DFT results

## Cd₂BeSeTe₂ (I4̄m2, #119)
DFT-PBEsol results
K0: 51 GPa

## rutile tin(IV) oxide, (001) in-plane biaxial strain of -4.5%
DFT (LDA) results
elastic strain energy: 51.27 meV/atom
⟨σ∥⟩ (tension positive): -16.38 GPa

## ZnSe (zinc monoselenide) (Fm3̄m, #225)
optB88-vdW results
mean Fermi speed: 4.491 10⁵ m/s
ΔE relative to the ZB phase: 216.6 meV/atom

## PbCl₂ (plumbous chloride) (Fm3̄m, #225)
DFT-PBEsol results
stiffness matrix element C44: 8.41 GPa
Poisson's ratio νH in the Hill approximation: 0.366
longitudinal wave speed cL in a polycrystal: 3.296 km/s
transverse acoustic velocity vT in polycrystalline form: 1.517 km/s
ΘD (elastic): 168.3 K
observed: PbCl2 (orthorhombic, Pnma): Poisson's ratio 0.342 (single crystal, 298 K, isotropic Hill average from single-crystal elastic constants, Brillouin scattering), longitudinal speed of sound 2.698 km/s (298 K, isotropic Hill average from single-crystal constants, Brillouin scattering elastic constants), transverse speed of sound 1.323 km/s (298 K, isotropic Hill average from single-crystal constants, Brillouin scattering elastic constants), Debye temperature 148.7 K (298 K, from elastic constants, from Hill average velocities, Brillouin scattering elastic constants)